DFT results

DFT-r2SCAN run on Mn2CoAl (space group F-43m), dilute Si solute (remark: it replaces Al; with a chemical potential of -0.56 eV for the replaced atom) finished: dissolution energy from the elemental solute = -0.61 eV
DFT-r2SCAN run on BNi₂ (space group I4/mcm), dilute Ge impurity (remark: it replaces Ni; with a chemical potential of -0.31 eV for the replaced atom) finished: dissolution energy from the elemental solute = 0.85 eV
DFT-r2SCAN run on MnScSi₂ (space group Pbam), dilute B-on-Si substitution (remark: with a chemical potential of -0.14 eV for the replaced atom) finished: dissolution energy from the elemental solute = 0.96 eV
DFT-r2SCAN run on alpha-Co₂Si, dilute Al impurity (remark: it replaces Si; with a chemical potential of -0.96 eV for the replaced atom) finished: dissolution energy from the elemental solute = -0.39 eV